DFT (PBEsol) predicts that LaPd5 (P6/mmm) has a computed band gap of 0.00 eV. DD-RSH-CAM with spin-orbit coupling predicts that Sn2MgCa2S5 (R-3m, #166) has a computed band gap of 1.91 eV. DFT (r2SCAN) predicts that Ni11B8 (Pbam) has a computed band gap of 0.00 eV. r2SCANh gives Sn12TlZn12As6P17 (P1, #1) a computed band gap of 0.70 eV. an optimally tuned hybrid predicts that CaB4O7 (Pmn21, #31) has a computed band gap of 10.52 eV. hybrid DFT (HSE06) predicts that AlGdCaO4 (Cmcm, #63) has a computed band gap of 4.93 eV. As measured, AlGdCaO4 (I4/mmm) has a band gap of 4.5 eV (single crystal). hybrid DFT (HSE06) gives MgCu2SiTe4 (Pmn21, #31) a computed band gap of 1.56 eV. DD-RSH-CAM with spin-orbit coupling gives AlLu3O6 (R-3, #148) a computed band gap of 7.61 eV.